DFT results

Crystal; Symmetry; Case; Theory; Remark; Defect pairing energy (negative when pairing is favourable) [eV]
monoclinic WSi7GeC7; Cm, #8; dopants on nearby sites; GGA-PBEsol; doubtful: the cells may differ in a second way, such as a distortion that only some of them made, so their differences needn't come from the stated change; -1.307
monoclinic intermetallic Nb9Ni2Pt16; C2/m, #12; dopants on mutually distant sites; r2SCAN+SOC; doubtful: it includes the strain energy of another functional's geometry; 0.002
hexagonal yttrium iridium silicide Y4IrSi7; P-6m2, #187; middle pair; r2SCAN+rVV10; doubtful: it includes the strain energy of another functional's geometry; 0.890
triclinic Ba4Te2PS7; P1, #1; dopants on nearby sites; PBEsol+D3(BJ); doubtful: it includes the strain energy of another functional's geometry; -4.591
monoclinic K3Na3Pt3SbTe5; Cm, #8; dopants on nearby sites; r²SCAN; doubtful: the reference from which the result counts may be unsound; -0.136
cubic Pd7SiAl8; Fd-3m, #227; dopants on mutually distant sites; GGA-PBEsol; doubtful; 0.441
BeAl6P2As5; C2; close pair; r²SCAN; doubtful: the cell, or its vacuum, may be too small for this result; 0.048
YHf5In8; Cm; middle pair; r2SCAN+SOC; doubtful: it includes the strain energy of another functional's geometry; -0.173
orthorhombic magnesium beryllium carbide Mg7BeC16; Immm, #71; middle pair; AM05; doubtful: it includes the strain energy of another functional's geometry; -0.261
orthorhombic iron tungsten boride FeW7B4; Amm2, #38; dopants on mutually distant sites; r²SCAN; doubtful: the cell, or its vacuum, may be too small for this result; 0.201
monoclinic intermetallic Au6Ag15Zn10Ni2; Cm, #8; dopants on nearby sites; r²SCAN; doubtful; 0.242
rhombohedral Al7GeC4O4; R3m, #160; middle pair; GGA-PBEsol; doubtful; -1.232
orthorhombic manganese aluminum arsenide Mn8Al7As; Cmmm, #65; middle pair; PET-OMat-S (machine-learned potential); -; 0.039
Ti4Ag2Al9Fe; Cm; close pair; HSE; doubtful: it includes the strain energy of another functional's geometry; 0.606
monoclinic Ta6VMo5C2N6; Cm, #8; dopants on mutually distant sites; HISS; doubtful: it includes the strain energy of another functional's geometry; 0.113
triclinic sodium mercury sulfide NaHg5S6; P1, #1; dopants on nearby sites; rVV10; -; -0.009